r2SCAN+rVV10 predicts that a freestanding anatase-phase (I41/amd) TiO2 nanosheet with (100) faces and 8 cation layers (2×1 supercell of 72 Å², on each face 2 O sites each replaced by 2 Cl) (remark: not checked against measurements; these methods wrongly put other TiO2 phases below rutile) has an energy relative to bulk rutile (P42/mnm) and free HCl and H2O at 0 K of 104.0 meV per cation and a parent-crystal energy referenced to the bulk P42/mnm rutile phase of -4.3 meV per cation.